Simulation summary

Compound	Space group	Case	Method	Remark	Result	experiment
ordered Cd0.2Zn0.8Se	R3m, #160	biaxial ε_∥ = -2.25%, (0001) plane	PET-MAD-S 1.6 (machine-learned potential)	without LO-TO splitting	top optical phonon 246 cm-1	-
Ta2V3Fe	R-3m	-	BEEF-vdW	-	density of states within about 0.2 eV of the Fermi level 0.970 states/eV per atom	-
InBi2O4Br	P4/mmm, #123	-	DFT (PBEsol)	-	lowest optical phonon at the zone centre (negative if imaginary) 36.53 cm⁻¹	-
InSbGeTe4	R3m, #160	biaxial ε_∥ = -2%, (0001) plane	r²SCAN+rVV10	-	lattice constant a 4.168 Å; lattice constant c 41.50 Å; density 6.540 g/cm³; mean distance to the nearest neighbour 2.924 Å; shortest distance from Sb to its first shell of neighbours 2.963 Å; longest distance from Sb to its first shell of neighbours 3.186 Å	unstrained InSbGeTe4 (trigonal): density 6.4722 g/cm³ (X-ray density from lattice parameters)
RbB3S5	P1, #1	-	DFT (PBEsol)	-	lowest optical phonon at the zone centre (negative if imaginary) 61.03 cm⁻¹; mean electronic relative permittivity 4.280; long-wavelength refractive index (mean over directions) 2.069	-
TiNiAs	P63/mmc	-	DFT (PBEsol)	-	lowest optical phonon at the zone centre (negative if imaginary) -117.4 cm⁻¹	-
Ba2YLuO5	P1, #1	-	r²SCAN+D3(BJ)-ATM	doubtful	hole mass (harmonic mean over directions) 0.965 m_e	-
Zn4SSe2Te	Pmm2	-	TASK	-	mean electron mass 0.19 m_e	-